Simulation summary

With r2SCAN, we obtain for LuIr2 (space group Fd-3m, cubic) an electron-phonon coupling constant λ of 0.424 and an electronic mean free path ℓ at 300 K of 3.293 nm.
Calculations on NbMo4 (space group P-1) with r2SCAN+SOC yield a mean atomic volume of 16.1 Å³/atom.
Calculations on Li2CuBi (space group Cmcm, orthorhombic) with HSE06 yield a lowest optical phonon frequency at Γ (imaginary shown as negative) of 39.28 cm⁻¹.
Calculations on FrAgCuPo2 (space group I-4m2, tetragonal) with PET-MAD-S 1.6 (machine-learned potential) (remark: doubtful: it relaxed to a cell whose proportions differ from the given one's by over 8%) yield a lowest optical phonon frequency at Γ (imaginary shown as negative) of 42.40 cm⁻¹.
Calculations on La2Ru3Pt (space group R-3m, rhombohedral) (on the lattice of La2Ru3Co) with r2SCAN yield an electronic density of states near the Fermi level (within about 0.2 eV) of 0.689 states/eV per atom.
Calculations on ZrRu3B (space group Pm-3m, cubic) with HSE06 yield an electronic density of states near the Fermi level (within about 0.2 eV) of 0.280 states/eV per atom.
With HSEsol, we obtain for Li4RaSb2 (space group R-3m, rhombohedral) a CBM effective mass of 0.33 m0.
Calculations on V4Se3S5 (space group Cm, monoclinic) with vdW-DF2 yield a highest spin magnetic moment among all atomic sites of 1.272 μB and a mixing energy relative to VSe2 and VS2 in the R-3m structure of -8.519 meV atom⁻¹.
Calculations on VTiTaO6 (space group P42nm) with HSE06 yield a highest spin magnetic moment among all atomic sites of 1.638 μB.
Calculations on TiMo7 (space group Im-3m, cubic) with r2SCAN yield an intrinsic resistivity at 300 K of 5.5 uOhm cm.
Calculations on V3Se (space group Pm-3n) with PBEsol yield a crystal density of 7.578 g/cm³, a mean NN distance of 2.402 Å, an a of 4.666 Å and a ⟨d⟩ from the V site to its 14 NNs of 2.711 Å.
With r2SCAN, we obtain for Y4PdZn (space group P4/mmm, tetragonal) a crystal density of 5.563 g/cm³, a mean NN distance of 3.039 Å, an a of 3.560 Å, a c of 12.42 Å and a ⟨d⟩ from the Pd site to its 8 NNs of 3.020 Å.
Calculations on InAl4P5 (space group Cm, monoclinic) with PBEsol yield a mean high-frequency relative permittivity of 8.779 and a directionally averaged long-wavelength refractive index of 2.963.
Calculations on Na2ScSbS4 (space group P2/m, monoclinic) (on the lattice of Na2ScSbSe4) with PBEsol yield a lowest optical phonon frequency at Γ (imaginary shown as negative) of 38.44 cm⁻¹, a mean high-frequency relative permittivity of 7.744 and a directionally averaged long-wavelength refractive index of 2.783.
With r2SCAN, we obtain for MgMnNi4Au2N2 (space group I4/mmm) (-1% biaxial strain in the (100) plane) (remark: not the ground state) an electronic density of states near the Fermi level (within about 0.2 eV) of 0.455 states/eV per atom, a spin polarization around the Fermi energy of -3.58 %, a highest spin magnetic moment among all atomic sites of 3.194 μB, an E_strain of 2.059 meV atom⁻¹ and a direction-averaged in-plane stress σip (positive for tension) of -2.912 GPa.
With vdW-DF2, we obtain for Sn3Si5GeC3 (space group Cm, monoclinic) (-1.5% biaxial strain in the (001) plane) a mean atomic volume of 19.3 Å³/atom.
Calculations on Ca3SbBrCl2 (space group P4/mmm) with vdW-DF2 yield a calculated band gap of 1.74 eV.
With PBEsol, we obtain for BeCu2BrCl3 (space group Cm, monoclinic) (-1.6% biaxial strain in the (010) plane) a lowest optical phonon frequency at Γ (imaginary shown as negative) of 55.45 cm⁻¹.
Calculations on GaAl4PSb4 (space group R3m, rhombohedral) (+3% biaxial strain in the (0001) plane) with PBEsol yield a mean atomic volume of 28.4 Å³/atom.
With r2SCAN+D3(BJ), we obtain for Sb4S5 (space group P2_1, monoclinic) (at 3 GPa) a lowest optical phonon frequency at Γ (imaginary shown as negative) of 31.85 cm⁻¹.
Calculations on SbAlPAs (space group P-4m2, tetragonal) with PET-MAD-S 1.6 (machine-learned potential) yield a lowest optical phonon frequency at Γ (imaginary shown as negative) of -91.91 cm⁻¹.
Calculations on Ra2AsI (space group R-3m, rhombohedral) (-1% uniaxial strain along [11-20]) with r2SCAN yield an εs of 11.8.
With PBEsol, we obtain for Pb3MoO6 (space group R-3, rhombohedral) (remark: without LO-TO splitting) a highest Γ-point phonon frequency of 703 cm⁻¹.
With PBEsol0, we obtain for orthorhombic tridymite (SiO2) (space group C222_1, orthorhombic) (-2% uniaxial strain along [001]) a calculated band gap of 8.21 eV. Experimentally, unstrained SiO2 (phase not stated) has a band gap of 9.0 eV (300 K).